Simulation summary

Compound  Case  Method  Remark  Quadrupole coupling C_Q of ¹¹⁵In [MHz]
amorphous InGaZnO4 (cooled at 270 K/ps)  In atom (bonded to 6 O at 2.11 to 2.36 Å), defect-free, quenched sample 7  HSE06 on r2SCAN geometries  such values missed their lab check, which had only other elements; a learned potential made the glass; the sign means little, as η is near 1  151